DFT results

Calculations on the (021) facet of ZrTi₂O in No. 65 with DFT-r2SCAN (remark: on (021), next to Zr) yield a DFT-r2SCAN reaction barrier for H₂ dissociation from the adsorbed molecular precursor of 0.08 eV. With DFT-r2SCAN, we obtain for the (100) facet of MgZn₂S₃ in No. 36 (remark: on (100), next to S and Zn) a DFT-r2SCAN reaction barrier for H₂ dissociation from the adsorbed molecular precursor of 1.20 eV, a r2SCAN H₂(g) dissociative chemisorption barrier of 1.135 eV, a r²SCAN co-adsorption energy of adjacent H₂ fragments of 0.89 eV and a H₂ dissociation TS energy (r2SCAN) of 1.13 eV. Calculations on the (211) facet of anti-Th3P4-type La₄Bi₃ with DFT-r2SCAN (remark: on the first side of (211), nearest to La) yield a DFT-r2SCAN reaction barrier for H₂ dissociation from the adsorbed molecular precursor of 0.07 eV, a r²SCAN co-adsorption energy of adjacent H₂ fragments of -1.54 eV and a H₂ dissociation TS energy (r2SCAN) of -0.14 eV. Calculations on the (0001) facet of Na₂SO₃ in No. 147 with DFT-r2SCAN (remark: on (0001), next to Na and O) yield a DFT-r2SCAN reaction barrier for H₂ dissociation from the adsorbed molecular precursor of 1.94 eV, a r2SCAN H₂(g) dissociative chemisorption barrier of 1.874 eV and a H₂ dissociation TS energy (r2SCAN) of 1.87 eV. Calculations on the (112) facet of NdGaSi in No. 109 with DFT-r2SCAN (remark: on the Si side of (112), next to Nd and Si) yield a DFT-r2SCAN reaction barrier for H₂ dissociation from the adsorbed molecular precursor of 0.52 eV, a r2SCAN H₂(g) dissociative chemisorption barrier of 0.334 eV and a H₂ dissociation TS energy (r2SCAN) of 0.33 eV. Calculations on the (112̄0) facet of Cd₄TeS₃ in No. 160 with DFT-r2SCAN (remark: on (11−20), nearest to Cd and S) yield a DFT-r2SCAN reaction barrier for H₂ dissociation from the adsorbed molecular precursor of 1.08 eV, a r2SCAN H₂(g) dissociative chemisorption barrier of 1.018 eV, a r²SCAN co-adsorption energy of adjacent H₂ fragments of 0.77 eV and a H₂ dissociation TS energy (r2SCAN) of 1.02 eV. With DFT-r2SCAN, we obtain for the (101) facet of MoBe₁₂ in No. 139 (remark: on the first side of (101), next to Mo) a DFT-r2SCAN reaction barrier for H₂ dissociation from the adsorbed molecular precursor of 0.02 eV. Calculations on the (112̄0) facet of ZrTeSe in No. 156 with DFT-r2SCAN (remark: on (11−20), next to Te and Zr) yield a DFT-r2SCAN reaction barrier for H₂ dissociation from the adsorbed molecular precursor of 0.99 eV, a r2SCAN H₂(g) dissociative chemisorption barrier of 0.751 eV, a r²SCAN co-adsorption energy of adjacent H₂ fragments of 0.55 eV and a H₂ dissociation TS energy (r2SCAN) of 0.75 eV. Calculations on the (101̄1) facet of 9R-BaRuO₃ with DFT-r2SCAN (remark: on the second side of (10−11), next to O and Ru) yield a DFT-r2SCAN reaction barrier for H₂ dissociation from the adsorbed molecular precursor of 0.67 eV, a r2SCAN H₂(g) dissociative chemisorption barrier of 0.049 eV, a r²SCAN co-adsorption energy of adjacent H₂ fragments of -1.15 eV and a H₂ dissociation TS energy (r2SCAN) of 0.05 eV. With DFT-r2SCAN, we obtain for the (101̄) facet of Sc₅ZrN₆ in No. 12 (remark: on (10−1), next to N and Sc) a DFT-r2SCAN reaction barrier for H₂ dissociation from the adsorbed molecular precursor of 0.59 eV, a r2SCAN H₂(g) dissociative chemisorption barrier of 0.489 eV, a r²SCAN co-adsorption energy of adjacent H₂ fragments of 0.34 eV and a H₂ dissociation TS energy (r2SCAN) of 0.49 eV. Calculations on the (10-10) surface of Ti4SiN3 in P63/mmc with DFT-r2SCAN (remark: on (10−10), next to Ti) yield a DFT-r2SCAN reaction barrier for H₂ dissociation from the adsorbed molecular precursor of 0.60 eV, a r2SCAN H₂(g) dissociative chemisorption barrier of 0.27 eV and a H₂ dissociation TS energy (r2SCAN) of 0.27 eV. With DFT-r2SCAN, we obtain for the (101̄0) facet of Hf₄Al₃ in No. 191 (remark: on the Hf2Al side of (10−10), next to Hf) a DFT-r2SCAN reaction barrier for H₂ dissociation from the adsorbed molecular precursor of 0.09 eV and a H₂ dissociation TS energy (r2SCAN) of -0.47 eV.